Simulation summary

bilayer of H-MoSeTe (Se-Mo-Te from the bottom) in AbA CaC stacking, stacking notation starts at the bottom, capitals mark anions by LDA (remark: not checked against measurements) -> total energy referenced to the AbA BcB-stacked structure 12.23 meV per unit cell, vdW gap d_vdW (atomic plane to atomic plane) 3.210 angstrom, potential step (top vacuum minus bottom vacuum) 1313.0 mV, wavenumber of the rigid-layer shear mode 17.1 1/cm, layer-breathing mode (LBM) frequency for rigid layers 27.7 1/cm
third intermediate in the aqueous cleavage of the Si-N bond of SiF3-NHSi(NH2)3 (a cluster model of silicon nitride) by HF with H3O⁺, 3 further explicit waters, etchant at 1 mol/L, its parts already together, associative path; at this point: adduct by ωB97M-V/SMD//B3LYP-D4 -> WBI(Si–N_leaving) 0.42, net atomic charge of the silicon centre from intrinsic atomic orbitals 1.98 e, partial charge on the leaving nitrogen from intrinsic atomic orbital analysis -0.96 e, WBI(Si–O, new bond) 0.42
MgZnSe2 in P-4m2, Al on Zn's site, an ordered alloy, in the growth that favours it most, with chemical potentials relative to the elements of -0.1 eV for Al and 0 eV for Zn by r²SCAN+rVV10 with HSE06 band edges + a hydrogenic model with r²SCAN's band mass (remark: not checked against measurements) -> energy of formation for net charge 0 with the electron chemical potential at the VBM 1.01 eV
3C-gallium phosphide, gallium vacancy paired with the hydrogen interstitial, charge 0, spin 1, about C3v symmetry, nucleus: H with 1 P at 1.41 Å, part of the defect, 2.86 Å from the atom with the most spin by HSE -> weakest principal component of the ¹H hyperfine interaction -0.04 MHz, ¹H principal hyperfine coupling constant (intermediate in magnitude) -0.04 MHz, largest-magnitude eigenvalue of A(¹H) 1.89 MHz
gas-phase protolysis Hf(N(CH3)2)3Cp + N2H4 → Hf(N(CH3)2)3(NH2NH) + CpH by PBE0-D3(BJ)//ωB97X-D3(BJ) (remark: the same calculation in ωB97M-V missed its lab check on activation energies) -> enthalpy barrier at 298 K with respect to the free reactants on the singlet potential energy surface 68.2 kJ/mol
wurtzite AlN in P63mc, Hf on Al's site next to interstitial N, charge +1, spin 1/2, about C1 symmetry, nucleus: Al with 4 N at 1.86 to 1.89 Å, 5.21 Å from the atom with the most spin by HSE (remark: the isotropic part lacks core polarization) -> isotropic hyperfine parameter a for ²⁷Al 5.88 MHz, ²⁷Al anisotropic hyperfine constant b (A∥ = a + 2b) 0.84 MHz
H-covered GaP(001)-2×2, neutral S atom on P's site, one H on each dimer, 1.18 nm² cell by HSE06-D3(BJ)//r²SCAN+rVV10 (remark: r2SCAN+rVV10 missed its lab check; includes a rearrangement of the surface; its electronic state is in doubt) -> segregation energy from the ninth atomic layer to the top atomic layer (a covered site) (negative if favourable) -0.73 eV, segregation energy from the ninth atomic layer to the top atomic layer (a threefold site next to one anion) (negative if favourable) -1.03 eV, ΔE(9→3) for segregation between atomic layers (negative if favourable) -0.30 eV, segregation energy, atomic layer 9 → atomic layer 5 (negative values favor segregation) -0.04 eV
the gas-phase protolysis AlH(CH3)2 + H2 → AlH2(CH3) + CH4 by r²SCAN-D4//ωB97X-D3(BJ) -> molar reaction enthalpy ΔrH at T = 298 K -9.7 kJ/mol
amorphous oxide with a metal composition of In:Ga:Zn = 3:1:1, O atom (bonded to 3 In and 1 Ga; 2.73 Å from the defect) (the lower in coupling of 2 such) at an O vacancy (charge +2; the missing O was bonded to 4 In; nearest metals In at 2.2 Å, In at 2.6 Å, In at 2.7 Å, In at 3.1 Å and In at 3.6 Å) by LAK on r²SCAN geometries (remark: such values missed their lab check; a learned potential made the glass) -> C_Q (e²qQ/h) of ¹⁷O -2.59 MHz
dissociation of adsorbed N2H4 into adsorbed NH2NH and H on CH2CHCH2-precovered Mo(321) (2.7 CH2CHCH2 per nm²), in-plane cell area 1.11 nm² by optB88-vdW//rev-vdW-DF2 (remark: the same calculation in rev-vdW-DF2 missed its lab check on clean surfaces' barriers; any barrier to entering the layer is left out) -> apparent activation barrier, referenced to the gas-phase reactant -0.91 eV
amorphous Ga2O3, O atom (bonded to 3 Ga; 3.76 Å from the defect) at an O vacancy (charge +2; the missing O was bonded to 3 Ga; nearest metals Ga at 1.7 Å, Ga at 2.1 Å, Ga at 2.8 Å, Ga at 3.1 Å and Ga at 3.6 Å) by r²SCAN (remark: not checked against measurements; a learned potential made the glass; includes a lasting rearrangement of the glass; without the cell's charged background, about 0.2 eV higher per unit of positive charge; with the core hole its sign may differ) -> O 1s XPS binding energy shift (initial-state approximation) referenced to the mean of all O sites in the defect-free film 0.20 eV, O 1s binding energy shift in the initial-state approximation, relative to the same atom without the defect 0.25 eV
otherwise H-terminated Si(110), band of the Si-H stretch of SiH bonded to three Si (one mode per cell) beside the reacting site before the step SiH3CH3(g) → SiH2CH3* + H* (at two bonded surface atoms (bare Si and bare Si)), in-plane cell area of 1.3 nm² by rev-vdW-DF2 -> mean internuclear distance r of the bonds taking part in the stretch 1.506 angstrom
amorphous Ga-Zn-O with Ga:Zn = 1:5, O atom (bonded to 4 Zn; 3.09 Å from the defect) at interstitial H (charge -1; as a hydroxyl; nearest metals Zn at 2.4 Å, Zn at 2.6 Å, Zn at 2.7 Å, Zn at 2.7 Å and Zn at 2.7 Å) by LAK on r²SCAN geometries (remark: such values missed their lab check; a learned potential made the glass; metals trap two of the electrons, and in HSE06 such forms are almost never as stable as charge +1; includes a lasting rearrangement of the glass) -> C_Q (e²qQ/h) of ¹⁷O -2.34 MHz
dysprosium oxide in #206, ruthenium interstitial by G0W0 from r²SCAN + r²SCAN relaxation energies (remark: a lower state may be missing; less sure for a partly filled d or f shell; an unsure finite-size correction; the host's gap may be too narrow; not converged with the cell's size; not checked against measurements) -> (3+/2+) level relative to the valence band maximum 1.65 eV
the reactant complex of the gas-phase protolysis SiH2IOH + H2O → SiH2(OH)2 + HI, singlet by ωB97M-V//ωB97X-D3(BJ) (remark: not checked against measurements) -> enthalpy minus the summed enthalpies of the isolated reactants, all at 298 K -29.1 kJ/mol
SiO2/4H-SiC stack with (0001) and (000-1) interfaces, Si atom (bonded to 3 C at 1.83 to 1.88 Å; 3.5 Å from the defect's centre; 0.9 Å into the 4H-SiC from the interface at the Si face (0001) of 4H-SiC) at a C dangling bond (backed by three Si, a C adatom over a second-layer C) with N in place of the C (charge -1; spin moment 1 μB; 0.3 Å into the amorphous SiO2 from the interface at the Si face (0001) of 4H-SiC) in a stack by r²SCAN ΔSCF on HSE06 geometries (remark: atoms' shifts narrowly missed their lab check; one small model of the interface; the mean of any spin-split line; its carriers may lie in a trap of the stack's own; atoms move off their sites; the frozen core made Si's shifts 12% too large in test molecules) -> Si 2p binding energy minus its average over interior sites of the 4H-SiC without the defect -0.95 eV
gaseous BBr, name: boron monobromide by G0W0@ωB97X-D3(BJ)//ωB97X-D3(BJ) (remark: not checked against measurements) -> BE of occupied level 4 (levels counted from the highest, degeneracies grouped) 25.6 eV
reaction Ru(chd)(CO)3(g) + 2 O2(g) → Ru(s) + C6H6(g) + 3 CO2(g) + H2O(g), chd: 1,3-cyclohexadiene by ωB97M(2) with measured sublimation enthalpies (remark: the same calculation in ωB97M-V missed its lab check) -> change in enthalpy on reaction, ΔH, at 298 K -9.17 eV
ceria in #225, C1 fluorite lattice, fully relaxed shear along [100] on the (001) plane by r²SCAN -> strain normal to the shear plane at 1.4% shear strain 0.0 %, strain normal to the shear plane at 3.5% shear strain 0.0 %, strain normal to the shear plane at 7% shear strain 0.2 %, strain normal to the shear plane at 10.5% shear strain 0.4 %, strain normal to the shear plane at 14% shear strain 0.7 %, strain normal to the shear plane at 17.5% shear strain 1.2 %
N on O's site near the interface of SiO2 on the polar faces of Al0.25Ga0.75N, 1.1 Å into the amorphous SiO2 from interface 1, the metal face, (0001), of Al0.25Ga0.75N against SiO2, at a site bonded to 1 Al + 1 Si by HSE (remark: one site in one model; shallow levels aren't counted) -> equilibrium charge state with EF = E_VBM of Al0.25Ga0.75N 2 e, q (EF at Al0.25Ga0.75N CBM) -1 e
ZrC in Fm-3m, (210) surface, 15.8 Å slab, with a stepped cut in a cell of 4.71 × 10.54 Å, for the outermost Zr atom by r²SCAN -> QTAIM atomic charge 1.87 e, d_min(Zr-C) 2.156 angstrom
bare hexagonal La2O3(0001), reaction LaCl3* + NH3(g) → LaCl3(NH3)* at a top La atom (originally bonded to 6 O), 1.20 nm² cell by r²SCAN+rVV10 (remark: not checked against measurements; a state may be metastable; the last uptake includes an O atom's return to its site) -> ΔE_uptake of the ligand -0.57 eV
TaC in Fm-3m, free-standing 2.23 nm thick (100) film, 10 atomic layers by r²SCAN (remark: not checked against measurements) -> energy per atom relative to the bulk crystal at 0 K 0.101 eV/atom, (E − E_bulk)/A at 0 K (A the nominal surface area) 1.62 J/m2
diamond-cubic germanium, substitutional gallium atom paired with a substitutional sulfur atom, at the measured lattice, charge 0, spin 1/2, about C3v symmetry, nucleus: Ge with 4 Ge at 2.45 to 2.46 Å, 3.94 Å from the atom with the most spin, mean of 6 alike by HSE (remark: the cell is far too small for this state; sensitive to the k-mesh; rough, as it's sensitive to the k-mesh; the isotropic part lacks core polarization) -> isotropic ⁷³Ge hyperfine constant -20.1 MHz, ⁷³Ge axial hyperfine parameter b (defined by A∥ = a + 2b) -0.52 MHz